{"compound": "InGaZnO4 (amorphous, low density, 4.75 g/cm³)", "system": "O atom (neighbours Zn at 1.84 Å (which has 3 O), Ga at 1.86 Å (4 O), Zn at 2.00 Å (4 O)), quenched structure 8, no defects, broadening of 1 eV, energy axis shifted so the ZnO peak matches experiment", "method": "r2SCAN with half a core hole", "remark": "such values missed their lab check; a learned potential made the glass", "oxygen K-edge photoabsorption onset (defined by σ reaching 0.25 Mb) [eV]": 532.08, "O K-edge XAS intensity-weighted average energy (IWAE, 528–548 eV) [eV]": 538.85, "1st peak energy in O K-XANES (of 3 peaks) [eV]": 534.7, "position of the 2nd of 3 oxygen K-edge absorption peaks [eV]": 538.9, "energy of the 3rd of 3 absorption maxima at the oxygen K edge [eV]": 546.8}
{"compound": "amorphous In-Ga-Zn oxide (In:Ga:Zn = 2:3:1)", "system": "O atom (neighbours Ga at 1.81 Å (which has 4 O), In at 2.11 Å (5 O), In at 2.18 Å (5 O)), defect-free, quenched sample 7, 1 eV broadening, energy scale calibrated to ZnO's measured peak", "method": "r2SCAN with half a core hole", "remark": "such values missed their lab check; a learned potential made the glass", "oxygen K-edge photoabsorption onset (defined by σ reaching 0.25 Mb) [eV]": 531.97, "O K-edge XAS intensity-weighted average energy (IWAE, 528–548 eV) [eV]": 538.83, "1st peak energy in O K-XANES (of 2 peaks) [eV]": 533.7, "position of the 2nd of 2 oxygen K-edge absorption peaks [eV]": 538.6}
{"compound": "amorphous In-Ga-Zn oxide (In:Ga:Zn = 1:4:1)", "system": "O atom (neighbours Ga at 1.87 Å (which has 4 O), Ga at 1.94 Å (6 O), Zn at 1.95 Å (4 O), Zn at 2.39 Å (5 O)), defect-free, quenched sample 8, 1 eV broadening, energy scale calibrated to ZnO's measured peak", "method": "r2SCAN with a full core hole", "remark": "such values missed their lab check; a learned potential made the glass", "oxygen K-edge photoabsorption onset (defined by σ reaching 0.25 Mb) [eV]": 532.75, "O K-edge XAS intensity-weighted average energy (IWAE, 528–548 eV) [eV]": 538.73, "1st peak energy in O K-XANES (of 3 peaks) [eV]": 535.2, "position of the 2nd of 3 oxygen K-edge absorption peaks [eV]": 537.4, "energy of the 3rd of 3 absorption maxima at the oxygen K edge [eV]": 539.2}
{"compound": "In2O3 in the amorphous phase", "system": "O atom (of a hydroxyl; neighbours In at 2.14 Å (which has 5 O), In at 2.27 Å (6 O), In at 2.42 Å (6 O); H at 1.015 Å; 1.02 Å from the defect) at interstitial H (charge +1; as a hydroxyl; nearest metals In at 2.5 Å, In at 2.6 Å, In at 2.7 Å, In at 2.8 Å and In at 2.9 Å), convolved with a 1 eV broadening function, energies calibrated on the observed peak of ZnO", "method": "r2SCAN with a full core hole", "remark": "such values missed their lab check; a learned potential made the glass", "oxygen K-edge photoabsorption onset (defined by σ reaching 0.25 Mb) [eV]": 533.17, "O K-edge XAS intensity-weighted average energy (IWAE, 528–548 eV) [eV]": 539.08, "1st peak energy in O K-XANES (of 2 peaks) [eV]": 534.9, "position of the 2nd of 2 oxygen K-edge absorption peaks [eV]": 538.6}